Simulation summary

Compound, Symmetry, Case, Functional, Remark, Result
rhombohedral ordered CdS0.5Te0.5, R3m, "neutral copper interstitial (Cu_i), 48-atom cell, from the pure elements", SOGGA, doubtful: it includes the strain energy of another functional's geometry, formation enthalpy 1.34 eV
orthorhombic IrLaCa, Pnma, "hafnium at the calcium position (Hf_Ca), 1 in 8", DFT-PBEsol, -, substitution energy 0.56 eV